substitutional Ti on Al sites at the Σ3 (111)[1-10] STGB in CsCl-structured NiAl, solute concentration per unit boundary area: 7.04 nm⁻² by LAK + Landauer transport (remark: the same calculation in r2SCAN missed its lab check on pure metals' clean boundaries; may not be converged) -> ΔRA relative to the clean boundary 0.567 fΩ m², specific resistance (resistance × area) 1.28 fΩ m², ⟨R⟩, average electron reflection probability 58.1 %, Landauer conductance per unit area 0.4522 ×10¹⁵ S/m²
monoclinic ZnGaInO4 (P2/m, No. 10), defect pair of N replacing O and N replacing O, ordered cation distribution, stable (not metastable) configuration for each charge state by r2SCAN (remark: the spin is unsure; not checked against measurements) -> relaxation volume ΔV_rel of the +2 charge state, Fermi energy at the valence band edge 12.8 Å³, relaxation volume at charge +2, Fermi level at the bottom of the conduction band 19.1 Å³
diamond cubic Si (Fd-3m, No. 227), substitutional Mn dopant, charge 0, spin 3/2, about C3v symmetry, nucleus: Si with 4 Si at 2.33 to 2.36 Å, 3.96 Å from the atom with the most spin, mean of 3 alike by HSE06 (remark: may be spin-contaminated) -> N↑ − N↓ in the atom's Voronoi cell 0.009 electrons, s-projected spin magnetization within the atom's PAW sphere 0.003 electrons, Np↑ − Np↓ in the atom's PAW sphere 0.005 electrons, d contribution to the site's PAW-sphere spin magnetisation -0.001 electrons
cubic TaC (Fm-3m, No. 225), B randomly substituted for C, 12.0 defects per 100 lattice sites, i.e. 24% of the C sublattice, static lattice, directionally averaged by PBEsol + Kubo-Greenwood (remark: not checked against measurements) -> residual resistivity ρ0 9.1 μΩ-cm, concentration-normalised residual resistivity of the defects 0.76 μΩ cm per % of sites
Mo((CH3)3CN)2(N(CH3)2)2 adsorbed on Mo(110) precovered with 4.6 NH per nm², slab cell with a surface area of 1.75 nm² by RPBE//rev-vdW-DF2 (remark: the same calculation in rev-vdW-DF2 missed its lab check on clean surfaces) -> energy of adsorption (negative = exothermic) 1.00 eV, adsorption energy relative to that on the clean surface (positive = destabilized) 1.44 eV
Os (P63/mmc), free-standing 1.9 nm thick (10-10) film, 16 atomic layers, both faces Os-terminated and cut 0.79 Å above the next layer by PBEsol on rescaled r2SCAN geometries (remark: functionals differ widely on its moments) -> maximum atomic magnetic moment 0.00 Bohr magnetons
Mg impurity at the (10-11) symmetric tilt boundary with [1-210] tilt axis in hexagonal close-packed Ru, substitutional at the most compressed Ru site, one solute per 0.66 nm² by r2SCAN (remark: this method missed its lab check) -> energy change on moving the solute from a substitutional site in bulk Ru to the segregation site -0.30 eV
freestanding (100)-oriented tetragonal HfO2 (P42/nmc) thin film with a thickness of 8 cation layers, H2O adsorbed on both surfaces at 1 per 37 Å² each, indexed to lattice parameters 3.6, 3.6 and 5.2 Å by one-shot HSE06 on r2SCAN+rVV10 orbitals and geometries (remark: not checked against measurements; it may have no barrier to the lower form; only metastable) -> E_form from bulk monoclinic P21/c and free molecular H2O at 0 K 336.8 meV per cation
Al2MgO4 spinel, interstitial N atom by DD-RSH-CAM (remark: a lower state may be missing; the host's gap may be too wide; this method missed its lab check) -> transition level ε(+3/+1) measured from the VBM 2.88 eV, transition level ε(+3/+1) measured down from the CBM 6.35 eV, transition level ε(+1/0) measured from the VBM 4.21 eV, transition level ε(+1/0) measured down from the CBM 5.02 eV, transition level ε(0/-1) measured from the VBM 5.29 eV, transition level ε(0/-1) measured down from the CBM 3.95 eV
gaseous SiCl2(thf), name: dichloro(tetrahydrofuran)silicon by ωB97X-D3(BJ) -> Si partial atomic charge (Hirshfeld) 0.12 e, lowest net atomic charge on Cl from Hirshfeld population analysis -0.22 e, highest Hirshfeld charge on any Cl atom -0.20 e, Hirshfeld charge on the tetrahydrofuran ligand 0.31 e
a shorted capacitor of polar (Pca21) Hf0.5Zr0.5O2 (001) between RuAl(110) electrodes, 8 cation planes thick, ordered alloy, CsCl-type RuAl strained to fit the film, abrupt single-domain model, polarization counted from cubic fluorite, at the interface that the polarization points toward by r2SCAN+rVV10 (remark: not checked against measurements; the film reconstructed here) -> interfacial Zr–Ru contact density (Zr in the film, Ru in the electrode) 7.6 per nm², shortest contact distance between film Zr and electrode Ru atoms 2.48 Å, average Zr(film)–Ru(electrode) contact distance 3.02 Å, interfacial Hf–Ru contact density (Hf in the film, Ru in the electrode) 7.6 per nm², shortest contact distance between film Hf and electrode Ru atoms 2.58 Å, average Hf(film)–Ru(electrode) contact distance 3.10 Å
SiO2 (amorphous, dried, strained and exposed Si, free OH: 1.4/nm²), surface Si atom (bonded to 3 O, and to O of the adsorbate; 1.3 Å below the adsorbate-free surface's top heavy atom) beside reacted SiPh(OMe)3 (split into C8H11O2Si (on O) and CH3O (on Si)), adsorbate coverage of 0.69 per nm² by PBEsol ΔSCF on r2SCAN+rVV10 geometries (remark: its lab check passed, but had no case like this; one small patch, and a learned potential made the glass; the surface is metastable, as it has a lower form; other products may be lower) -> Si 2p3/2 core ionization energy (relative to the vacuum level of the surface with no adsorbate, calibrated using one experimental peak) 108.21 eV, Si 2p3/2 chemical shift referenced to the substrate's own Si 2p3/2 line -0.36 eV